First-principles data

- gaseous ZrCl(NH2)2, name: diamidochlorozirconium: ωB97M-V without VV10//ωB97X-D3(BJ) magnitude of the dipole moment 3.14 D
- an isolated pair of neutral Ru and Pt atoms, lowest electronic state found, positive if the Pt end is positive: scalar-relativistic r²SCAN dipole moment at R = 0.4 Å -4.62 D, dipole moment at R = 0.45 Å -0.26 D, dipole moment at R = 0.5 Å -2.72 D, dipole moment at R = 0.6 Å 1.41 D, dipole moment at R = 0.7 Å -2.31 D, dipole moment at R = 0.8 Å -2.72 D
- gaseous GaH2(OH), name: dihydrido(hydroxo)gallium: ωB97M-V without VV10//ωB97X-D3(BJ) magnitude of the dipole moment 1.52 D
- isolated neutral Ti–Sr diatomic system, for the lowest state found, signed by the polarity of the strontium end: scalar-relativistic r²SCAN dipole moment at R = 2 Å 2.74 D, dipole moment at R = 2.2 Å 2.11 D, dipole moment at R = 2.4 Å 1.01 D, dipole moment at R = 2.6 Å 0.24 D
- isolated neutral Mg–Pb diatomic system, for the lowest state found, signed by the polarity of the lead end: scalar-relativistic r²SCAN dipole moment at R = 2 Å -1.59 D, dipole moment at R = 2.2 Å -1.98 D, dipole moment at R = 2.4 Å -2.28 D, dipole moment at R = 2.6 Å -2.50 D
- isolated neutral Hf–Ir diatomic system, for the lowest state found, signed by the polarity of the iridium end: scalar-relativistic r²SCAN dipole moment at R = 1.6 Å -1.45 D, dipole moment at R = 1.8 Å -1.91 D, dipole moment at R = 2 Å -2.50 D
- isolated neutral Be–Pb diatomic system, for the lowest state found, signed by the polarity of the lead end: scalar-relativistic r²SCAN dipole moment at R = 0.15 Å 0.08 D, dipole moment at R = 0.2 Å 0.00 D, dipole moment at R = 0.25 Å -0.19 D, dipole moment at R = 0.3 Å -0.37 D, dipole moment at R = 0.35 Å -0.36 D, dipole moment at R = 0.4 Å -0.28 D
- isolated neutral K–Tc diatomic system, for the lowest state found, signed by the polarity of the technetium end: scalar-relativistic r²SCAN dipole moment at R = 0.25 Å 1.13 D, dipole moment at R = 0.3 Å 0.18 D, dipole moment at R = 0.35 Å -2.31 D, dipole moment at R = 0.4 Å -1.91 D, dipole moment at R = 0.45 Å 0.95 D, dipole moment at R = 0.5 Å 1.15 D
- isolated neutral S–Cl diatomic system, for the lowest state found, signed by the polarity of the chlorine end: scalar-relativistic r²SCAN dipole moment at R = 0.15 Å -0.57 D, dipole moment at R = 0.2 Å -0.62 D, dipole moment at R = 0.25 Å -0.82 D, dipole moment at R = 0.3 Å -1.01 D, dipole moment at R = 0.35 Å -0.42 D, dipole moment at R = 0.4 Å 0.24 D
- isolated neutral Ni–Bi diatomic system, for the lowest state found, signed by the polarity of the bismuth end: scalar-relativistic r²SCAN dipole moment at R = 1.4 Å 0.37 D, dipole moment at R = 1.5 Å -0.05 D, dipole moment at R = 1.6 Å -0.38 D, dipole moment at R = 1.8 Å -0.73 D, dipole moment at R = 2 Å -0.97 D, dipole moment at R = 2.2 Å -1.56 D
- gaseous WHF5: ωB97X-D3(BJ) permanent electric dipole moment (μ) 0.73 D
- gaseous SeCl(NHMe), name: chloro(methylamido)selenium: ωB97M-V without VV10//ωB97X-D3(BJ) magnitude of the dipole moment 2.33 D
- isolated neutral Kr–Sb diatomic system, for the lowest state found, signed by the polarity of the antimony end: scalar-relativistic r²SCAN dipole moment at R = 2.2 Å -3.54 D, dipole moment at R = 2.4 Å -3.03 D, dipole moment at R = 2.6 Å -2.09 D, dipole moment at R = 2.8 Å -1.56 D, dipole moment at R = 3 Å -1.12 D, dipole moment at R = 3.25 Å -0.71 D
- gaseous InH2(NHMe): PBE0-D3(BJ) magnitude of the dipole moment 0.39 D, orbital energy of the HOMO -6.34 eV, calculated energy difference between the LUMO and the HOMO 5.19 eV, zero point energy 171.5 kJ mol⁻¹, absolute entropy at 298 K (standard state) 318 J/(mol K), calculated harmonic wavenumber of the strongest IR absorption band 1845 1/cm
- isolated neutral Pd–Ir diatomic system, for the lowest state found, signed by the polarity of the iridium end: scalar-relativistic r²SCAN dipole moment at R = 0.4 Å -0.69 D, dipole moment at R = 0.45 Å 0.45 D, dipole moment at R = 0.5 Å -1.72 D, dipole moment at R = 0.6 Å 0.82 D, dipole moment at R = 0.7 Å -0.38 D, dipole moment at R = 0.8 Å -0.08 D
- gaseous CCl2Br2, name: dibromodichloromethane: ωB97M-V without VV10//ωB97X-D3(BJ) magnitude of the dipole moment 0.14 D, orientationally averaged static electronic polarizability 12.5 Å³
- gaseous CH4: PBE0-D3(BJ) μ_D 0.00 D, E(HOMO) -10.98 eV, calculated ε_LUMO − ε_HOMO 10.92 eV, zero-point vibration energy 117.4 kJ mol⁻¹, standard molar entropy S°_m(298 K) 186 J/(mol K)
- isolated neutral Fe–I diatomic system, for the lowest state found, signed by the polarity of the iodine end: scalar-relativistic r²SCAN dipole moment at R = 0.7 Å -2.12 D, dipole moment at R = 0.8 Å -0.33 D, dipole moment at R = 0.9 Å -0.22 D, dipole moment at R = 1 Å -0.56 D, dipole moment at R = 1.1 Å -0.01 D, dipole moment at R = 1.2 Å 0.42 D
- an isolated pair of neutral Ba and Pb atoms, lowest electronic state found, positive if the Pb end is positive: scalar-relativistic r²SCAN dipole moment at R = 1.5 Å -6.73 D, dipole moment at R = 1.6 Å -6.96 D, dipole moment at R = 1.8 Å -7.13 D, dipole moment at R = 2 Å -7.30 D, dipole moment at R = 2.2 Å -7.64 D, dipole moment at R = 2.4 Å -8.15 D
- gaseous AlMe(OH)2: PBE0-D3(BJ) magnitude of the dipole moment 1.44 D, orbital energy of the HOMO -8.46 eV, calculated energy difference between the LUMO and the HOMO 7.77 eV, zero point energy 165.8 kJ mol⁻¹, absolute entropy at 298 K (standard state) 332 J/(mol K), calculated harmonic wavenumber of the strongest IR absorption band 914 1/cm
- gaseous La(OH)2, name: dihydroxolanthanum: ωB97M-V without VV10//ωB97X-D3(BJ) magnitude of the dipole moment 0.18 D
- gaseous Co(C13H15)2 (C13H15 has SMILES CC(C)(C)[c-]1ccc2ccccc21), from the crystal with space group P21/c, 2 formula units per primitive cell: rev-vdW-DF2 net dipole moment 0.06 D, average Co–C bond length 2.109 Å
- gaseous MoH(OSi(NH2)3)F4: ωB97X-V permanent electric dipole moment (μ) 6.18 D
- isolated neutral Na–Bi diatomic system, for the lowest state found, signed by the polarity of the bismuth end: scalar-relativistic r²SCAN dipole moment at R = 1.2 Å -4.02 D, dipole moment at R = 1.3 Å -4.24 D, dipole moment at R = 1.4 Å -4.42 D, dipole moment at R = 1.5 Å -4.56 D, dipole moment at R = 1.6 Å -2.95 D, dipole moment at R = 1.8 Å -4.18 D
- gaseous Ni(CH3)Cl: ωB97X-D3(BJ) permanent electric dipole moment (μ) 3.09 D
- gaseous Ta(OH)3, name: trihydroxotantalum: ωB97M-V without VV10//ωB97X-D3(BJ) magnitude of the dipole moment 0.01 D
- gaseous PdCl2(tmeda), tmeda: tetramethylethylenediamine: PBE0-D3(BJ) magnitude of the dipole moment 11.19 D, orbital energy of the HOMO -6.46 eV, calculated energy difference between the LUMO and the HOMO 4.81 eV, zero point energy 606.0 kJ mol⁻¹, absolute entropy at 298 K (standard state) 484 J/(mol K), calculated harmonic wavenumber of the strongest IR absorption band 3018 1/cm
- gaseous InMe(NCO), name: (isocyanato)(methyl)indium: ωB97M-V without VV10//ωB97X-D3(BJ) magnitude of the dipole moment 4.51 D
- gaseous Nb2Cl10, from the crystal with space group P21/c, 2 formula units per primitive cell: rev-vdW-DF2 net dipole moment 0.00 D, harmonic wavenumber of the lowest-frequency vibrational mode 39 1/cm, average Nb–Cl bond length 2.386 Å
- gaseous MgCp(NMe2): PBE0-D3(BJ) magnitude of the dipole moment 1.28 D, orbital energy of the HOMO -5.10 eV, calculated energy difference between the LUMO and the HOMO 4.58 eV, zero point energy 431.8 kJ mol⁻¹, absolute entropy at 298 K (standard state) 400 J/(mol K), calculated harmonic wavenumber of the strongest IR absorption band 2930 1/cm
- gaseous CoCl2(NHMe2), name: dichloro(dimethylamine)cobalt: ωB97M-V without VV10//ωB97X-D3(BJ) magnitude of the dipole moment 5.94 D
- gaseous MoH(cyclo[CH2CHCHCHCHCHCH])(NHSi(NH2)3)(CO)2: ωB97X-D3(BJ) permanent electric dipole moment (μ) 3.03 D